Q: What does PBEsol ΔSCF on r²SCAN+rVV10 geometries give for a surface Pt atom (bonded to H and 9 Pt, and to Si of the adsorbate; 0.1 Å above the adsorbate-free surface's top heavy atom; one of 2 alike) beside reacted SiH4 (split into SiH (on Pt) and 3 × H (on Pt)) on clean Pt(111) surface (at a coverage of 0.94/nm²) (remark: its lab check passed, but had no case like this; other products may be lower)?
A: The binding energy of the Pt 4f7/2 photoemission line (zero at the Fermi level, calibrated using one measured line) is 71.49 eV and the Pt 4f7/2 binding energy shift relative to the substrate peak is 0.43 eV.